Computed values

Sr5Si3 in I4/mcm, +1% equibiaxial strain in (001) by PET-OMat-S (machine-learned potential) => elastic strain energy 1.032 meV atom⁻¹, ⟨σ∥⟩ (tension positive) 0.535 GPa
In4PAs2Sb in Pm, -0.75% equibiaxial strain in (001) by MACE-MPA-0 (machine-learned potential) => elastic strain energy 1.041 meV atom⁻¹, ⟨σ∥⟩ (tension positive) -0.736 GPa
HfY2GeO7 in Cm, -0.8% axial strain in the [010] direction by GGA-PBEsol => elastic strain energy 0.209 meV atom⁻¹, σ_uniaxial (tensile > 0) -0.429 GPa
paraelectric LiNbO3 in R-3c, +3% biaxial strain in the (0001) plane by PET-OMAD-S (machine-learned potential) => elastic strain energy 14.19 meV atom⁻¹, ⟨σ∥⟩ (tension positive) 6.793 GPa